Compound; System; Functional; Remark; +1/0 CTL referenced to the VBM of amorphous SiO₂ [eV]; Separation between the amorphous SiO₂ conduction-band edge and the +1/0 trap level, EC − Et [eV]
an O vacancy near the interface of SiO2 on the polar faces of 4H-SiC; 3.8 Å into the amorphous SiO2 from interface 2, the C face, (000-1), of 4H-SiC against SiO2, at a site bonded to 2 Si; HSE06 hybrid DFT; "one site in one model; a metastable level; this method missed its lab check"; 3.02; 4.46